DFT results

bare W(110), reaction LaCp3 → C15H14La* + H* (by C-H scission; LaCp3 = tris(cyclopentadienyl)lanthanum) at a full inhibitor layer of (dimethylamino)trimethylsilane (bound by SiMe3(NMe2) → SiC5H14N* + ½ H2; 2.0 per nm²), less one molecule per cell,, 1.48 nm² cell, gas at 10 Pa | transition-state theory on r2SCAN+rVV10 (remark: not checked against measurements; a higher saddle may lie on the way; an unconfirmed saddle; with estimated vibrations) | Arrhenius activation energy of the reaction from the adsorbed state (250 °C) 0.42 eV | log10 of the prefactor of the reaction from the adsorbed state in s⁻¹ (250 °C) 13.1 | log10 of the rate constant of the reaction from the adsorbed state in s⁻¹ (250 °C) 9.0 | log10 of the reverse rate constant in s⁻¹ (250 °C) -0.6 | log10 of the reaction probability per collision (250 °C) 0.0
amorphous HfO$_{2}$ with 6.7 OH per 100 Å² of surface, reaction O-H* + HfCp(OMe)3 → O-Hf(C5H5)(OMe)2* + MeOH (HfCp(OMe)3 = (cyclopentadienyl)trimethoxohafnium) at a full inhibitor layer of acetic acid (bound by AcOH + OH* → C2H3O2* + H2O; 6.7 per nm²), less one molecule per cell,, 1.19 nm² slab cell, gas phase at 10 Pa | transition-state theory on HSE06-D3(BJ)//r2SCAN+rVV10 (remark: not checked against measurements; a spectator ligand has slipped on or left its metal; an unconfirmed saddle; one patch of a glass that a learned potential made; other bonds change too; with estimated vibrations) | Arrhenius activation energy of the reaction from the adsorbed state (250 °C) 0.83 eV | log10 of the rate constant of the reaction from the adsorbed state in s⁻¹ (250 °C) -0.9 | log10 of the reverse rate constant in s⁻¹ (250 °C) 9.0 | log10 of the reaction probability per collision (250 °C) -12.3
Ru (0001), bare, reaction Ru(EtCp)2 → C14H17Ru* + H* (by C-H scission; Ru(EtCp)2 = bis(ethylcyclopentadienyl)ruthenium) at a full inhibitor layer of phenol (bound by phenol → C6H5O* + ½ H2; 2.5 per nm²), less one molecule per cell,, 1.57 nm² slab cell, gas phase at 10 Pa | transition-state theory on optB88-vdW//r2SCAN+rVV10 (remark: not checked against measurements; an unconfirmed saddle; with estimated vibrations) | Arrhenius activation energy of the reaction from the adsorbed state (250 °C) 0.60 eV | log10 of the rate constant of the reaction from the adsorbed state in s⁻¹ (250 °C) 7.1 | log10 of the reverse rate constant in s⁻¹ (250 °C) 3.2 | log10 of the reaction probability per collision (250 °C) -1.3
bare Cu(111), reaction HfCp(NMe2)3 → C11H22HfN3* + H* (by C-H scission; HfCp(NMe2)3 = (cyclopentadienyl)tris(dimethylamido)hafnium) at a full inhibitor layer of butyltrihydroxysilane (bound by Si(nBu)(OH)3 → SiC4H11O3* + ½ H2; 5.4 per nm²), 1.48 nm² cell, gas at 10 Pa | transition-state theory on r2SCAN+rVV10 (remark: not checked against measurements; a surface atom is drawn up, over an unknown barrier; from a constrained structure, not a true saddle; the reference layer relaxed to a lower form; with estimated vibrations) | Arrhenius activation energy of the reaction from the adsorbed state (250 °C) 3.94 eV | log10 of the prefactor of the reaction from the adsorbed state in s⁻¹ (250 °C) 12.7 | log10 of the rate constant of the reaction from the adsorbed state in s⁻¹ (250 °C) -25.2 | log10 of the reaction probability per collision (250 °C) -39.9
methylated amorphous SiO2 (a model of SiOCH), with 2.8 Si-CH3 and 1.4 OH per nm², reaction C4H7O2* + H2 → nPrCOOH + H* at a full inhibitor layer of butanoic acid (bound by nPrCOOH + OH* → C4H7O2* + H2O; 0.7 per nm²), 1.45 nm² cell, gas at 10 Pa | transition-state theory on rev-vdW-DF2//r2SCAN+rVV10 (remark: r2SCAN+rVV10 missed its lab check on layers' densities and losses; one patch of a glass that a learned potential made; the slab may have a lower form) | Arrhenius activation energy of the reaction from the adsorbed state (250 °C) 1.49 eV | log10 of the rate constant of the reaction from the adsorbed state in s⁻¹ (250 °C) -4.9 | log10 of the reverse rate constant in s⁻¹ (250 °C) 4.8 | Arrhenius activation energy of desorption of the gaseous product (250 °C) 0.43 eV | log10 of the rate constant of desorption of the gaseous product in s⁻¹ (250 °C) 12.6 | log10 of the reaction probability per collision (250 °C) -16.8
pristine (100) surface of TiN, reaction MoCl5 → MoCl4* + Cl* at a full inhibitor layer of phenol (bound by phenol → C6H5O* + ½ H2; 5.6 per nm²), less one molecule per cell,, 1.78 nm² slab cell, gas phase at 10 Pa | transition-state theory on rev-vdW-DF2//r2SCAN+rVV10 (remark: not checked against measurements; each molecule is taken to wait as the bound ion; from a constrained structure, not a true saddle; its electronic state is in doubt; the adsorbed precursor is ionized, so this holds only at about one per cell; the top may be a constrained point on the way into the layer; with estimated vibrations) | Arrhenius activation energy of the reaction from the adsorbed state (400 °C) 2.29 eV | log10 of the rate constant of the reaction from the adsorbed state in s⁻¹ (400 °C) -6.0
a-WO$_{3}$ surface (4.1 OH nm⁻²) representing the native oxide of tungsten, reaction [C4H9O3P]H* + MoO2Cl2 → [C4H9O3P]MoO2Cl* + HCl at a full inhibitor layer of butylphosphonic acid (bound by BuPO3H2 + OH* → PC4H10O3* + H2O; 1.4 per nm²), less one molecule per cell,, 1.46 nm² slab cell, gas phase at 10 Pa | transition-state theory on HSE06-D3(BJ)//r2SCAN+rVV10 (remark: not checked against measurements; a lower path may exist; from a constrained structure, not a true saddle; one patch of a glass that a learned potential made; the products lie above the transition state; with estimated vibrations) | Arrhenius activation energy of the reaction from the adsorbed state (400 °C) 0.72 eV | log10 of the rate constant of the reaction from the adsorbed state in s⁻¹ (400 °C) 7.8 | log10 of the reaction probability per collision (400 °C) -3.3